Simulation summary

[DFT-LDA] K₃InBr₄ [I4/mmm]: mean electron effective mass = 0.41 m_e
[r2SCAN meta-GGA] RbNaLi₂S₂ [P4mm]: volume = 21.9 Å³/atom
[DFT-LDA] wurtzite gallium(III) antimonide: formation energy = -0.13 eV/atom; vs lab value: GaSb (zincblende, F-43m): formation enthalpy = -43.9 kJ/mol (300 K)
[SevenNet-l3i5 (machine-learned potential)] NiAu₅ [Cmmm] (remark: without LO-TO splitting): highest zone-center phonon frequency = 144 cm-1
[DFT-LDA] MoNi [Pmma], lattice fixed to that of MoRh: density of states within about 0.2 eV of the Fermi level = 1.020 states/eV per atom
[optB88-vdW] L12 Pt3Ag [Pm-3m], -1% uniaxial strain along [110] (remark: doubtful): density of states within about 0.2 eV of the Fermi level = 0.973 states/eV per atom
[DFT (PBEsol)] Mg₂SiTe₄ [I-42m]: static dielectric constant = 9.2
[PBEsol+D3(BJ)] NaLiIn2Te4 [I-4], +4.5% shear strain between [001] and [100]: calculated band gap = 1.36 eV
[SevenNet-l3i5 (machine-learned potential)] Pd₅Li [Cmmm]: shear modulus (Hill average) = 47.19 GPa, Young's modulus (Hill average) = 127.3 GPa, Poisson's ratio (Hill average) = 0.349, longitudinal speed of sound in a polycrystal = 4.544 km/s, transverse speed of sound in a polycrystal = 2.187 km/s, elastic Debye temperature = 296.0 K
[MACE-MPA-0 (machine-learned potential)] Li2Tl2STe3 [C2], +1% biaxial strain in the (001) plane, other dimensions held: energy relative to the unstrained cell = 1.131 meV/atom, mean in-plane stress, positive in tension = 0.561 GPa
[MACE-MPA-0 (machine-learned potential)] VNiAs [P-62m]: bulk modulus = 167 GPa
[r2SCAN meta-GGA] Ba₂SrS₃ [P-3m1]: calculated smallest direct gap = 2.848 eV
[LDA+U] CuSiO3 [Pmma], +3% uniaxial strain along [010], other dimensions held (remark: not the ground state): net magnetic moment = 0.20 μB/atom
[HSE06 hybrid DFT] Nb₂B₃ [Imm2], lattice fixed to that of W₂B₃: density of states within about 0.2 eV of the Fermi level = 0.353 states/eV per atom
[r2SCAN meta-GGA] RbLi₂BiCl₆ [R-3] (remark: doubtful): hole mass (harmonic mean over directions) = 3.725 m_e
[r²SCAN+SOC] moly disilicide [P4/mmm], lattice fixed to that of FeSi₂: density of states within about 0.2 eV of the Fermi level = 0.595 states/eV per atom
[DFT (PBEsol)] B₄PAs₂Sb [Pmm2] (remark: without LO-TO splitting): highest zone-center phonon frequency = 723 cm-1
[PET-MAD-S 1.6 (machine-learned potential)] PtCu₂Zn₃ [P4/mmm], lattice fixed to that of PtAu₂Zn₃: lowest optical phonon at the zone centre (negative if imaginary) = 43.41 cm⁻¹
[DFT (PBEsol)] InAlGa₂Sb₄ [I-4] (remark: doubtful: the gap is so narrow that the bands may be inverted): hole mass (harmonic mean over directions) = 0.047 m_e
[r²SCAN-L] MgGeAsP [I212121] (remark: doubtful): mean electron effective mass = 0.16 m_e
[DFT (PBEsol)] NaHgBiS₄ [I-4]: calculated smallest direct gap = 0.741 eV
[r2SCAN meta-GGA] TiNi₂Al₃ [P4/mmm]: volume = 13.1 Å³/atom
[HSE06 hybrid DFT] perovskite gadolinium scandium oxide, uniaxial strain ε = -3% along [001]: largest spin moment on one atom = 6.925 μB, energy relative to the unstrained cell = 8.018 meV/atom, uniaxial stress, positive in tension = -6.643 GPa
[DFT (PBEsol)] ScHfNO₂ [I2₁2₁2₁] (remark: without LO-TO splitting): highest zone-center phonon frequency = 848 cm-1